First-principles data

Cd3 S3 Sn1 Te1 (R3m) | GW (G0W0@r2SCAN) | calculated band-gap energy: 2.1 eV
IrRu3 (P63/mmc) | r2SCAN+SOC | calculated band-gap energy: 0.0 eV
Ga3Al2AsSb4 (Imm2) | HSE06 hybrid DFT | calculated band-gap energy: 1.0 eV
Ag1 Hf1 Ni1 (I4mm) | HSE12s | calculated band-gap energy: 0.0 eV
Al2 Ga1 P1 Sb2 (Imm2) | DD-PBE0 | calculated band-gap energy: 0.9 eV
Cs1 Na1 P2 Zn2 (P-3m1) | HSEsol | calculated band-gap energy: 1.3 eV
Mg1 O2 Sr1 (P4/nmm) | HSE06 hybrid DFT | calculated band-gap energy: 4.8 eV
SiO2 (silica) (C222_1) | DFT (PBEsol) | calculated band-gap energy: 5.6 eV [experimental value: SiO2 (amorphous, fused silica): band gap 9.0 eV (298 K)]